Simulation summary

HSE06 on r²SCAN geometries predicts that an In atom (with a share of the trapped electrons; neighbours O at 2.16, 2.19 and 2.19 Å; nearest metal In at 2.85 Å; 2.6 Å from the defect) at interstitial H (charge -1; as a hydroxyl; nearest metals Ga at 2.2 Å, In at 2.6 Å, In at 2.6 Å, Zn at 2.9 Å and In at 3.4 Å) in amorphous InGaZnO4 (cooled at 270 K/ps) (remark: such values missed their lab check, which had only other elements; a learned potential made the glass; it may ionize in a larger cell; metals trap two of the electrons, and in HSE06 such forms are almost never as stable as charge +1) has a ¹¹⁵In NMR quadrupolar coupling parameter C_Q of 272 MHz and a quadrupolar asymmetry parameter η$_Q$ of 0.57.